First-principles data

[PBE] TaNbO5 [No. 31], (100) face, 9.6 Å film: ionization potential = 6.22 eV
[GFN1-xTB (tight binding)] TiMoS3Se [No. 156], Cl_S defect (site 3 of 3), 1 in 12 (remark: doubtful: it relaxed to a cell whose proportions differ from the given one's by over 8%): density of states within about 0.4 eV of the Fermi level = 0.544 states/eV per atom
[MEAM (force field)] 4H-silver, (0001) face, 7.2 Å film: surface energy = 0.83 J/m² [experiment: Ag (Fm-3m): mean surface energy = 1.14 J/m² (crystal-vapour)]
[PBE] ordered Sc0.5Al0.5N [No. 166], neutral Al_Sc defect, 28-atom cell: mean outward shift of the defect site's first shell of neighbours = -0.084 Å, largest shift of a host atom = 0.087 Å
[rev-vdW-DF2] ZrNbCN [R3m], (11-20) surface, 4.8 Å film: work function = 3.81 eV
[PBEsol] TiAl [P-3m1], (10-10) surface, 7.7 Å film: density of states within about 0.2 eV of the Fermi level = 1.107 states/eV per atom
[PET-OMat-S (machine-learned potential)] CdMnSSe [R3m], neutral Cd-on-Mn antisite, 32-atom cell, from the pure elements: formation energy = -0.08 eV
[PET-OMat-S (machine-learned potential)] SiGe [P1], neutral Ge vacancy (next to 1 Ge and 3 Si), 36-atom cell, Ge-rich: formation energy = 3.31 eV